Calculated properties

r2SCAN meta-GGA gives an O atom (bonded to 3 In and 1 Zn; 3.77 Å from the defect) at an O vacancy with one H 4.4 Å away (charge +1; as H on metal; the missing O was bonded to 2 Ga and 1 Zn; the metals nearest to the vacant site are Ga at 1.8 Å, Ga at 2.0 Å, Zn at 2.7 Å, Zn at 2.9 Å and Zn at 3.2 Å) in amorphous InGaZnO4 (cooled at 3 K/ps) (remark: such values missed their lab check; a learned potential made the glass; the sign means little, as η is near 1) a ¹⁷O quadrupolar coupling constant C_Q of 2.30 MHz and an EFG tensor asymmetry of 0.94.
rev-vdW-DF2 gives the band of the O-H stretch of weakly hydrogen-bonded OH bonded to two Al (the lower in wavenumber of 2 such; one mode per cell) at the reacting site before the step O-SiMe3* + TiCl4 → O-TiCl3* + SiMe3Cl (earlier: SiMe3(NMe2) binds at O-H and loses NMe2 as HNMe2) on hydroxylated α-Al2O3(0001), with 15.3 bridging OH per nm² (1.4 nm² cell) an avg. bond length (stretching bonds) of 0.968 Å.
ωB97M-V//ωB97X-D3(BJ) gives the gas-phase protolysis MoOCl3 + N2H4 → MoO(NH2NH)Cl2 + HCl an Eckart-barrier tunneling enhancement factor at the highest saddle point at 100 °C of 1, an Eckart-barrier tunneling enhancement factor at the highest saddle point at 200 °C of 1, an Eckart-barrier tunneling enhancement factor at the highest saddle point at 300 °C of 1 and an Eckart-barrier tunneling enhancement factor at the highest saddle point at 400 °C of 1.
HSE06 on r2SCAN geometries predicts that an O atom (bonded to 1 In and 3 Ga; 3.38 Å from the defect) at an O vacancy (charge 0; the missing O was bonded to 3 In and 1 Ga; nearest metals In at 1.7 Å, Ga at 2.1 Å, In at 2.3 Å, In at 2.4 Å and Ga at 3.0 Å) in a-InGaO (In:Ga = 1:2) (remark: such values missed their lab check; a learned potential made the glass) has a ¹⁷O quadrupolar coupling constant C_Q of 1.96 MHz.
r2SCAN+rVV10 with HSE06 band edges + a hydrogenic model with r2SCAN's band mass predicts that Si on Bi's site in rhombohedral Bi2Se3 (R-3m) (remark: spin-orbit coupling matters here, and is left out; this method missed its lab check) has a donor level (1+/0) above Ev of 0.81 eV and a donor level (1+/0) below Ec of 0.00 eV.
PW6B95-D3(BJ)//ωB97X-D3(BJ) predicts that the gas-phase abstraction Rh(Me-amd)(CO)2 + NH2 → Rh(CH3NC(CH3)NCH2)(CO)2 + NH3 (Me-amd: N,N'-dimethylacetamidinate) (remark: the same calculation in ωB97M-V missed its lab check on transition metals' reaction enthalpies) has a reaction enthalpy ΔHr (298 K) of -95.0 kJ mol⁻¹.
rev-vdW-DF2 gives the reaction MoOF4* → MoOF3* + F* on Mo(110) precovered with 23.2 B per nm² (1.12 nm² cell) (remark: DFT didn't follow the whole path) a dTS(Mo-F), breaking bond of 2.28 Å, an imaginary frequency of the transition state (magnitude, rigid slab) of 48 1/cm, a net Bader charge of the adsorbate at the transition state of -0.61 e and a zero-point energy contribution to the forward activation barrier of 0.00 eV.
r2SCAN meta-GGA predicts that a Ga atom (bonded to 6 O; to 5 O without the defect; 2.54 Å from the defect) at interstitial H (charge +1; as a hydroxyl; nearest metals Ga at 2.5 Å, Zn at 2.6 Å, Zn at 2.8 Å, In at 2.9 Å and In at 2.9 Å) in amorphous phase of In-Ga-Zn-O with 2:3:1 cation stoichiometry (remark: not checked against measurements; a learned potential made the glass; without the cell's charged background, about 0.2 eV higher per unit of positive charge; with the core hole its sign may differ) has an initial-state ΔBE(Ga 1s) vs. the Ga mean in the defect-free film of 0.20 eV and a Ga 1s binding energy shift without final-state effects, relative to the same atom in the absence of the defect of 0.29 eV.
r2SCAN meta-GGA gives Cl on Si's site near Si on Ti's site in TiSi2 (Fddd) (with a the shortest axis and c the longest) a Δr(Cl, nearest ideal Si site) of 0.09 Å.
DFT (PBEsol) predicts that the band of the antisymmetric Al-N stretch of NH bonded to three Al (9 modes per cell) on OH/H-terminated AlN(10-10) (one OH on each surface Al, one H on each surface N) (0.9 nm² cell) has an intensity-weighted harmonic frequency ΣI_iω_i/ΣI_i of 637 1/cm.
r2SCAN+rVV10 predicts that an O atom (bonded to C; accepting 2 H bonds from O) of intact adsorbed hexafluoroacetylacetone (enol) on hydroxylated monoclinic (-111) HfO2 with surface densities of 2.3 × 10¹⁴ cm⁻² terminal OH, 2.3 × 10¹⁴ cm⁻² bridging OH and 2.3 × 10¹⁴ cm⁻² H2O (coverage 0.76 per nm²) (remark: at best metastable, as a reacted form is lower; a bond of the surface opens) has a d(O–C) of 1.27 Å, a shortest H-bond length H···A (accepted from O) of 1.64 Å and a perpendicular height above the outermost heavy atom of the adsorbate-free substrate of 1.7 Å.
optB86b-vdW on r2SCAN geometries gives Sn diffusion via vacancies in TaN (#189) (on Ta's site, paired with a vacancy of Ta, rich limits set by the pure elements or spontaneous vacancies, ignoring other compounds) (remark: the same calculation in r2SCAN missed its lab check; may not be converged with the cell's size; diffusion in real samples may be far faster) an Ea for diffusion, equilibrium cv, Ta-rich of 7.47 eV and an Ea for diffusion, equilibrium cv, N-rich of 4.79 eV.